Simulation summary

[hybrid DFT (HSE06)] SrInP (strontium indium phosphide) (P3m1), neutral phosphorus vacancy (VP), 27-atom cell: calculated HOMO-LUMO gap = 0.000 eV
[MACE-MPA-0 (machine-learned potential)] Cr-Ga-Sn compound Cr12GaSn2 (I4/m): C44 = 92.56 GPa, highest Gamma-point phonon wavenumber of the calculated cell = 244.6 1/cm, enthalpy of mixing ΔH_mix from the I4/m end members Cr4Sn and Cr4Ga = 6.409 meV atom⁻¹, ν_VRH = 0.286, longitudinal sound speed in the polycrystalline material = 5.910 km s⁻¹, S-wave velocity of the polycrystalline material = 3.235 km s⁻¹
[r2SCAN+D3(BJ)] ZrTe2 (zirconium telluride) (P63mc), 2D sheet, 2 layers: calculated band gap Eg = 0.00 eV
[DFT-PBEsol] perovskite CaRuO3(001) surface, 7.9 Å film (remark: doubtful): mean density of states in a window of roughly ±0.2 eV centred on EF = 0.541 states/eV per atom, spin polarization near the Fermi level = -17.88 %
[vdW-DF-cx] CdB2GeO6 (R-3), substitutional beryllium impurity at the boron site (BeB), 1 in 8 (remark: doubtful: it includes the strain energy of another functional's geometry): substitution energy = 2.49 eV
[DFT-PBEsol] Se(010) surface (Cmcm), 7.8 Å film: calculated band gap Eg = 0.00 eV [expt.: bulk Se (P3121): band gap = 1.8 eV (0 K)]
[r2SCAN+rVV10] TiMnO4 (P2/c), (001) surface, 7.3 Å film (remark: not the ground state): magnetic moment = 0.50 μ_B/atom
[MACE-MPA-0 (machine-learned potential)] Cr-Pd-Ru compound CrPd6Ru2 (Immm) (remark: doubtful: the cell and its end members may not have kept one structure): enthalpy of mixing ΔH_mix from the I4/mmm end members CrRu8 and CrPd8 = 111.2 meV atom⁻¹
[DFT-PBEsol] Ti3CrN4 (R-3m), (11-20) surface, 5.9 Å film (remark: doubtful: the result may have an error that comes from the set-up or the analysis): maximum local spin moment = 1.608 Bohr magnetons
[DFT (r2SCAN)] La2Rh4Ge3Si (P-4m2): mean density of states in a window of roughly ±0.4 eV centred on EF = 0.561 states/eV per atom
[WC] Au4SiO4 (P42/n) (remark: doubtful: it includes the strain energy of another functional's geometry): formation energy = -0.72 eV/atom
[hybrid DFT (HSE06)] Al2GaPN2 (C2): calculated band gap Eg = 0.00 eV